{"compound": "Ba₂UCoS₆", "space_group": "Fm3̄m, #225", "method": "SevenNet-l3i5 (machine-learned potential)", "volume [Å³ per atom]": 23.3}
{"compound": "ScCo₂C", "space_group": "P6₂22, #180", "system": "at 7.5 GPa", "method": "PET-MAD-S 1.6 (machine-learned potential)", "volume [Å³ per atom]": 10.8}
{"compound": "CoPtF₆", "space_group": "P3̄1c, #163", "method": "r²SCAN", "largest spin moment on one atom [μB]": 2.678}
{"compound": "C₆H₃Cl₃", "space_group": "C2/c, #15", "system": "at 4 GPa", "method": "TASK", "electron effective mass [electron masses]": 3.31}
{"compound": "C₂₀Br₁₄N₄", "space_group": "P1̄, #2", "system": "at 3 GPa", "method": "r²SCAN+D3(BJ)-ATM", "calculated smallest direct gap [eV]": 1.286}
{"compound": "MnCd₂", "space_group": "P4/mmm, #123", "system": "on the lattice of MnAl2", "method": "PET-OMat-S (machine-learned potential)", "bulk modulus [GPa]": 279}
{"compound": "spinel CoFe₂O₄", "system": "at 6 GPa", "method": "rigid-ion Morse (force field)", "volume [Å³ per atom]": 10.0}
{"compound": "CuZnO₂", "space_group": "Pmmn, #59", "method": "MACE-MPA-0 (machine-learned potential)", "volume [Å³ per atom]": 9.9}